DFT results

germanium-I, Al<sub>Ge</sub>-O<sub>i</sub> associate, at the measured lattice, charge -1; r²SCAN (remark: such values missed their lab check; one k-point can split like atoms by about 0.3 eV); mean initial-state Ge 2p binding energy shift of 2 atoms at 4.1 Å from the defect centre, relative to the pristine crystal: -0.12 eV; Ge 2p XPS binding energy shift from the pristine host (initial-state approximation, one atom 4.4 Å away from the defect center): -0.41 eV; mean initial-state Ge 2p binding energy shift of 2 atoms at 4.5 Å from the defect centre, relative to the pristine crystal: -0.26 eV